First-principles data

crystal	symmetry	system	theory	length of the most stretched Si–Si bond at 22.8% shear strain [Å]	length of the most stretched Si–Si bond at 24.5% shear strain [Å]
TaSi₂	P6₂22, hexagonal	C40 crystal, shear plane (0001), shear direction [1̄21̄0], cell otherwise free to relax	r2SCAN	2.673	2.645